DFT results

With DD-r2SCANH with spin-orbit coupling, we obtain for GaCs3OS2 in No. 14 a DD-r2SCANH minimum direct gap minus fundamental gap of 0.10 eV.
Calculations on AlLiO2 in No. 122 with DD-r2SCANH yield a DD-r2SCANH minimum direct gap minus fundamental gap of 0.18 eV.
Calculations on WVKO6 in No. 9 with DD-r2SCANH with spin-orbit coupling yield a DD-r2SCANH minimum direct gap minus fundamental gap of 0.30 eV.
With DD-r2SCANH, we obtain for KN3H in P1 a DD-r2SCANH minimum direct gap minus fundamental gap of 0.11 eV.
With DD-r2SCANH, we obtain for ScSiO2N in No. 12 a DD-r2SCANH minimum direct gap minus fundamental gap of 0.02 eV.
With DD-r2SCANH with spin-orbit coupling, we obtain for Tl2GeS4 in P21/c a DD-r2SCANH minimum direct gap minus fundamental gap of 0.11 eV.
Calculations on MgCN2 in No. 166 with DD-r2SCANH yield a DD-r2SCANH minimum direct gap minus fundamental gap of 0.78 eV.
With DD-r2SCANH with spin-orbit coupling, we obtain for Zn13Li6O16 in No. 218 a DD-r2SCANH minimum direct gap minus fundamental gap of 0.00 eV.
Calculations on AlSbSe3 in No. 36 with DD-r2SCANH with spin-orbit coupling yield a DD-r2SCANH minimum direct gap minus fundamental gap of 0.17 eV.
With DD-r2SCANH with spin-orbit coupling, we obtain for NbKS2 in No. 194 a DD-r2SCANH minimum direct gap minus fundamental gap of 0.40 eV.
Calculations on orthorhombic W3Y2O12 in No. 60 with DD-r2SCANH with spin-orbit coupling yield a DD-r2SCANH minimum direct gap minus fundamental gap of 0.06 eV.
With DD-r2SCANH with spin-orbit coupling, we obtain for TaK3SeS3 in No. 160 a DD-r2SCANH minimum direct gap minus fundamental gap of 0.00 eV.